DFT results

When an O atom (bonded to 1 In, 1 Ga and 1 Zn; 3.85 Å from the defect) at interstitial H (charge +1; as a hydroxyl; nearest metals Ga at 2.2 Å, Zn at 2.4 Å, Zn at 2.6 Å, Ga at 2.9 Å and In at 2.9 Å) in amorphous In-Ga-Zn-O (In:Ga:Zn = 2:1:3) is calculated with DFT-r2SCAN (remark: such values missed their lab check; a learned potential made the glass), the quadrupole coupling C_Q of ¹⁷O is 6.08 MHz and the field-gradient asymmetry η is 0.65. We ran r2SCAN+rVV10 on Ru(EtCp)2 adsorbed on bare wurtzite ZnO(10-10) (coverage 0.54 per nm², intact) and found that its net Bader charge on the adsorbate is 0.20 e and its vacuum level shift on adsorption is -0.93 eV. When crystalline GaAlAs₂ (P-4m2) with 6.8×10²⁰ cm⁻³ of Mg impurities at 6.25% Al-site occupancy (ordered alloy, periodic array of neutral dopants, at the undoped r2SCAN lattice, no spin-orbit coupling) is calculated with DFT-r2SCAN (remark: not checked against measurements), the band velocity relative to the undoped band's (corrected for the array's band folding, at the Fermi surface) is 0.96, the spectral weight kept by the unfolded band (at the Fermi surface) is 93 %, the share of the band on Mg (at the Fermi surface) is 0.7 % and the share of the band on the replaced atom before doping (at the Fermi surface) is 0.5 %. When the reaction Ti(N(CH3)2)3(Cp)* → Ti(CH3NCH2)(N(CH3)2)2(Cp)* + H* on Si/Ti-terminated C54-TiSi2(131) (axes a < b < c) is calculated with harmonic transition-state theory on optB88-vdW//rev-vdW-DF2 (remark: the same calculation in rev-vdW-DF2 missed its lab check on barriers; an adsorbate's ring lies on the surface, and has nearly left its metal; the barrier may be too low, as DFT didn't follow the whole path), the log10 of the forward rate constant in s⁻¹ (200 °C) is 2.9, the log10 of the forward rate constant in s⁻¹ (300 °C) is 4.5 and the log10 of the forward rate constant in s⁻¹ (400 °C) is 5.7. We ran LAK ΔSCF on r2SCAN geometries on a Zn atom (with a share of the trapped electrons; neighbours O at 1.95, 1.98 and 2.08 Å; nearest metal Ga at 2.37 Å; 4.7 Å from the defect) at an O vacancy holding one H (charge -1; as H on metal; the missing O was bonded to 1 Ga and 2 Zn; nearest metals Zn at 1.5 Å, Zn at 2.1 Å, Ga at 2.7 Å, Ga at 2.9 Å and Ga at 3.4 Å) in amorphous Ga-Zn oxide (Ga:Zn = 1:1) (remark: not checked against measurements; a learned potential made the glass; metals trap two of the electrons; without the cell's charged background, about 0.2 eV higher per unit of positive charge) and found that its core-level Zn 2p binding-energy shift (relative to its element's mean in the defect-free film) is -0.66 eV. We ran PBEsol ΔSCF on r2SCAN+rVV10 geometries on a C atom (in CO2; bonded to 2 O, and to N of the surface) of reacted CO2 (turned into CH2NO2 (with NH2 from the slab, on Hf)) on aminated monoclinic HfO2(001), with 3.8 bridging NH2 and 3.8 bridging OH per nm² (coverage 0.95 per nm²) (remark: not checked against measurements; the surface is metastable, as it has a lower form; other products may be lower; less sure, as electrons probably drifted into a level that the hole pulls down) and found that its core-level C 1s binding-energy shift (relative to C bonded to 2 O in gaseous CO2) is -3.36 eV. When the reaction Ru(CH3)Cp(CO)2* → Ru(CH2)Cp(CO)2* + H* on Ru(0001) precovered with 7.5 CO per nm² (1.59 nm² cell) is calculated with harmonic transition-state theory on RPBE//rev-vdW-DF2 (remark: may be too fast, as any rise to the separated fragments isn't counted; the reactant is unbound in this method, so this means little), the log10 of the forward rate constant in s⁻¹ (200 °C) is 8.7, the log10 of the forward rate constant in s⁻¹ (300 °C) is 9.4 and the log10 of the forward rate constant in s⁻¹ (400 °C) is 9.8. When a Zn atom (bonded to 4 O at 1.94 to 2.14 Å) in amorphous Ga-Zn oxide (Ga:Zn = 1:5) (defect-free, quenched sample 6) is calculated with DFT-r2SCAN (remark: such values missed their lab check; a learned potential made the glass), the quadrupole coupling C_Q of ⁶⁷Zn is -18.2 MHz and the field-gradient asymmetry η is 0.65. We ran r2SCAN on r2SCAN+rVV10 geometries on an O atom (in C3MnO3; bonded to C; one of 3 alike) of the adsorbed product of the step O-H* + Mn(MeCp)(CO)3 → O-Mn(CO)3* + MeCpH on α-cristobalite SiO₂ (101) with silanol number αOH = 4.9 nm⁻² (single silanols) (coverage 0.61 per nm²) (remark: the product may have lower forms) and found that its Bader charge of O (ground state) is -1.16 e, its Bader charge of O (with the core hole, counting its charge) is -0.68 e, its adsorbate's gain of Bader electrons with the core hole (which overstates the charge transfer) is 0.22 and its range of the initial-state O 1s shifts over the like atoms (highest less lowest) is 0.15 eV. When AlCl₃* → AlCl₂* + Cl* on I-precovered, Al-terminated Al₃Ti(110) (6.4 I/nm²) (1.4 nm² cell) is calculated with harmonic transition-state theory on RPBE//rev-vdW-DF2 (remark: an adsorbed state may be short-lived; the layer has a lower arrangement that the search missed; the saddle has no imaginary mode on a rigid slab; getting through the layer probably has a higher barrier; the saddle is mainly another motion than the bond's breaking; may be too fast, as any rise to the separated fragments isn't counted), the log10 of the forward rate constant in s⁻¹ (200 °C) is -15.6, the log10 of the forward rate constant in s⁻¹ (300 °C) is -10.8 and the log10 of the forward rate constant in s⁻¹ (400 °C) is -7.5. We ran rev-vdW-DF2 on the SiHI₂ adsorbate on the Si termination of TaSi₂(101̄2) with an existing CH₃O adlayer (7.9 CH₃O nm⁻²) (1.53 nm² cell) (remark: the surface itself rearranges; the layer rearranges into a lower form than its reference; the search may have missed a lower arrangement of the layer; may include a further rebuilding of the surface) and found that its net Bader charge on the adsorbate is -0.62 e, its work function change on adsorption is 0.93 eV and its highest harmonic wavenumber of the adsorbate is 2139 cm-1. We ran r2SCAN with a full core hole on the O atom (of those within 4 Å) whose 1s level changes most at an O vacancy (charge +2) in amorphous In-Ga-Zn oxide (In:Ga:Zn = 1:1:4) (remark: such values missed their lab check; a learned potential made the glass; some sites include a lasting rearrangement of the glass) and found that its onset of the O K-edge absorption (where the cross-section reaches 0.25 Mb, with 1 eV broadening, calibrated to ZnO's measured peak, mean over the 4 sites where it's bonded to 4 Zn) is 531.89 eV, its centroid of the O K-edge absorption (over 528 to 548 eV, with 1 eV broadening, calibrated to ZnO's measured peak, mean over 24 sites) is 538.45 eV, its centroid of the O K-edge absorption (over 528 to 548 eV, with 1 eV broadening, calibrated to ZnO's measured peak, lowest of 24 sites) is 537.81 eV, its centroid of the O K-edge absorption (over 528 to 548 eV, with 1 eV broadening, calibrated to ZnO's measured peak, highest of 24 sites) is 538.87 eV, its scatter (1σ) of the centroid of the O K-edge absorption (over 24 sites) is 0.22 eV and its centroid of the O K-edge absorption (over 528 to 548 eV, with 1 eV broadening, calibrated to ZnO's measured peak, mean over the 4 sites where it's bonded to 1 Ga and 3 Zn) is 538.51 eV. When Pt solute atom at an Au lattice site, coherent TB on (111), in cubic Au (gold) [Fm3̄m] is calculated with r2SCAN (VASP), the Bader charge of Pt (on the site nearest the fault plane) is -0.1 e, the shortest Pt-Au distance (on the site nearest the fault plane) is 2.896 Å, the displacement of Pt off its site (on the site nearest the fault plane) is 0.00 Å, the Bader charge of Pt (far from the fault) is -0.1 e, the shortest Pt-Au distance (far from the fault) is 2.895 Å and the displacement of Pt off its site (far from the fault) is 0.00 Å. When the band of the bend of CH bonded to two C and two Mo (mixed with the C-C stretch of CH bonded to two C and two Mo; the 3rd highest in wavenumber of 7 such; 2 modes per cell) at the reacting site before the step C5H5* → C5H4* + H* (earlier: Cp is adsorbed alone) on clean Mo(110) (1.1 nm² cell) is calculated with r2SCAN+rVV10 (remark: not checked against measurements), the infrared intensity (per cell, field normal to the surface) is 0.2 km/mol. We ran DFT-r2SCAN on substitutional As on the Ga site at the Ga core of a Lomer dislocation in cubic GaAs (gallium(III) arsenide) [F4̄3m] (Burgers vector 1/2⟨110⟩, line along ⟨110⟩, glide plane (001), core structure: 5/7 ring, one defect per 16.0 Å of line) (remark: this method missed its lab check in Si; the clean dislocation would itself be charged; includes the potential of a charged line, which depends on the cell; the crystal between the cell's cores is strongly sheared) and found that its binding energy to the dislocation (positive if they attract, Fermi level 47% of the way up the gap, charge +2 at the core and +1 in the bulk) is 1.86 eV. When a C atom (bonded to O and Co; one of 2 alike) of intact adsorbed dicobalt hexacarbonyl tert-butylacetylene on bare Ir(111) (coverage 0.63 per nm²) is calculated with PBEsol ΔSCF on r2SCAN+rVV10 geometries (remark: not checked against measurements; partly dissociated, with a bond stretched by over 18%; at best metastable, as a reacted form is lower), the core-level C 1s binding-energy shift (relative to C bonded to O and Co in gaseous CCTBA, a mean over 6 such atoms, after adding the adsorbate-free surface's work function) is -1.80 eV. When Cd adatom on porous free-standing graphene lacking one six-atom ring, the 6 dangling-bond edge atoms each capped by one F (where it lands, in a periodic sheet of 72 atoms) is calculated with r2SCAN+rVV10, the work function (on the atom's side) is 4.44 eV. When the band of the up-and-down vibration of H bonded to three Rh (one mode per cell) at the reacting site before the step Cl* + H* → HCl (earlier: HCl dissociates at a bond to H) on bare Rh(111) (1.0 nm² cell) is calculated with DFT-PBEsol (remark: not checked against measurements), the infrared intensity (per cell, field normal to the surface) is 0.1 km/mol. We ran DFT-PBEsol on substitutional C at the Σ5 (210)[001] symmetric tilt grain boundary in diamond-structure Si (charge 0, one solute atom per 0.99 nm²) (remark: not checked against measurements) and found that its segregation energy from a substitutional site in bulk Si (negative if bound) (most stable site) is -0.38 eV. We ran DFT (LDA) on polar orthorhombic (Pca21) ZrO2 with Ge on 3.12% of the cation sites and Sn on 3.12% of the cation sites (stress-free, one quasi-random Zr30GeSnO64 cell) (remark: not checked against measurements) and found that its Hill bulk modulus is 210 GPa and its Hill shear modulus is 104 GPa. We ran DFT-PBEsol on the band of the symmetric C-H stretch of CH3 bonded to C (one mode per cell) at the reacting site after the step O-H* + ZnEt2 → O-ZnEt* + C2H6 on amorphous InGaZnO₄ with 6.9 OH/nm² (1.2 nm² cell) (remark: such values missed their lab check in r2SCAN+rVV10; one small patch, and a learned potential made the glass; the product may have lower forms) and found that its harmonic wavenumber is 2923 cm-1. We ran r2SCAN-D4//ωB97X-D3(BJ) on the bimolecular gas-phase exchange In(C₂H₅)₂(CH₃) + Zn(C₂H₅)₂ → In(C₂H₅)₃ + Zn(C₂H₅)(CH₃) (remark: not checked against measurements) and found that its reaction enthalpy at 298 K is -4.0 kJ/mol. We ran rev-vdW-DF2 on CH₃CCH* → CH₃CC* + H* on the Al-terminated NiAl(100) surface (remark: this method missed its lab check) and found that its activation barrier from the adsorbed reactant is 1.25 eV and its energy of the transition state relative to the gas-phase reactant is -1.63 eV. When a surface Al atom (bonded to F and 3 N; 1.7 Å below the adsorbate-free surface's top heavy atom) beside intact adsorbed InMe3 on AlN(0001) surface with three F atoms per four surface Al atoms (coverage 1.00 per nm²) is calculated with r2SCAN ΔSCF on r2SCAN+rVV10 geometries (remark: its lab check passed, but had no case like this; the slab has an unscreened polarization field; partly dissociated, with a bond stretched by over 18%; the slab's own field lowers the top's lines by roughly 0.55 eV against the substrate's; at best metastable, as a reacted form is lower; a bond of the surface opens), the core-level Al 2p3/2 binding-energy shift (relative to the substrate's own line) is -0.48 eV and the initial-state part of the Al 2p3/2 shift (relative to the substrate's own line) is -0.87 eV. We ran PBEsol ΔSCF on r2SCAN+rVV10 geometries on a C atom (in C2H5; bonded to 2 H and C, and to Ti of the surface; one of 2 alike) of the adsorbed product of the step ZnEt* → Zn* + Et* (earlier: ZnEt2 dissociates at its bond to Et) on bare TiN(100) (coverage 0.86 per nm²) (remark: not checked against measurements; the product may have lower forms) and found that its core-level C 1s binding-energy shift (relative to C bonded to 3 H and C in gaseous ZnEt2, after adding the adsorbate-free surface's work function) is -4.19 eV. When the (C_N–Si_N) defect complex in β-silicon nitride (charge +1, spin 1/2, on the N site with 3 Si at a mean 1.73 Å and the N site with 3 Si at a mean 1.73 Å, about C1 symmetry, nucleus: N with 3 Si at 1.69 to 1.75 Å, 3.04 Å from the atom with the most spin) is calculated with r2SCAN on HSE06 geometries (remark: this charge is never the stable one), the quadrupole coupling eQVzz/h of ¹⁴N is -1.67 MHz and the net spin on the atom (in its Voronoi cell) is 0.092 electrons. We ran DFT-r2SCAN on a Ga atom (neighbours O at 1.82, 1.82, 1.82 and 1.91 Å; nearest metal Zn at 3.04 Å; 2.25 Å from the defect) at an O vacancy (charge +2; the missing O was bonded to 2 In, 1 Ga and 1 Zn; nearest metals In at 2.1 Å, Ga at 2.2 Å, In at 2.3 Å, Zn at 2.6 Å and In at 3.2 Å) in amorphous In-Ga-Zn-O (In:Ga:Zn = 2:3:1) (remark: not checked against measurements; a learned potential made the glass; without the cell's charged background, about 0.2 eV higher per unit of positive charge; with the core hole its sign may differ) and found that its initial-state Ga 1s binding-energy shift (relative to its element's mean in the defect-free film) is 0.12 eV and its initial-state Ga 1s binding-energy shift (relative to the same atom without the defect) is 0.41 eV. When an O atom (bonded to 2 In and 1 Ga; 3.14 Å from the defect) at an O vacancy (charge 0; the missing O was bonded to 3 In; nearest metals In at 1.7 Å, In at 1.9 Å, In at 2.0 Å, In at 3.6 Å and Zn at 3.7 Å) in amorphous In-Ga-Zn oxide (In:Ga:Zn = 3:1:1) is calculated with DFT-r2SCAN (remark: not checked against measurements; a learned potential made the glass; with the core hole its sign may differ), the initial-state O 1s binding-energy shift (relative to its element's mean in the defect-free film) is -0.05 eV and the initial-state O 1s binding-energy shift (relative to the same atom without the defect) is -0.01 eV. When gaseous Sc(allyl)3 (name: tris(allyl)scandium) is calculated with ωB97M-V//ωB97X-D3(BJ), the C 2p share of the orbital emptied by vertical ionization is 95 % and the root-mean-square radius of the orbital emptied by vertical ionization is 2.5 Å. When the band of the C-H stretch of CH3 bonded to N (the 3rd highest in wavenumber of 3 such; 6 modes per cell) at the reacting site after the step O-H* + Hf(NMe2)4 → O-Hf(NMe2)3* + HNMe2 on hydroxylated MgO(111), with 13.1 bridging OH per nm² (0.9 nm² cell) is calculated with DFT-PBEsol (remark: not checked against measurements; the product may have lower forms; rough, from few k-points), the infrared intensity (per cell, summed over both in-plane directions) is 1700 km/mol. We ran RPBE on r2SCAN geometries on Ga migration by the vacancy mechanism in IrO2 [P42/mnm] (on Ir's site, paired with a vacancy of Ir) (remark: not checked against measurements; activation energies built on it missed their lab check) and found that its migration barrier (in all three dimensions) is 4.15 eV and its top of the highest hop in which the guest moves (above the lowest guest-vacancy pair) is 2.70 eV. We ran r2SCAN+rVV10 on the reaction Hf* + F* + Sn(acac)2(g) → Hf(acac)* + SnF(acac)(g) at a top Hf atom (originally bonded to 6 F) on HfF₄ (1̄11) (1.78 nm² cell) (remark: not checked against measurements) and found that its reaction energy of the ligand's uptake is -1.10 eV.